First-principles data

Compound & Symmetry & Case & Functional & Remark & Result \\
\hline
θ-Al2O3 & C2/m & F on O's site next to Mg on Al's site, charge +1, spin 1/2, on the O site with 3 Al at a mean 1.83 Å and the Al site with 6 O at a mean 1.93 Å, about C1 symmetry & r²SCAN on HSE06 geometries & HSE06, which gave the structure, may spread the hole too far & total spin population on the Al atoms -0.02 electrons; total spin population on the F atoms 0.00 electrons; total spin population on the Mg atoms 0.00 electrons; total spin population on the O atoms 1.02 electrons \\
wurtzite aluminum nitride & P63mc, hexagonal & iron incorporated on the aluminum sublattice, charge -1, spin 2, about Cs symmetry & PBEsol on HSE06 geometries & not a gapped ground state in this method & total spin population on the Al atoms 0.13 electrons; total spin population on the Fe atoms 3.38 electrons; total spin population on the N atoms 0.49 electrons \\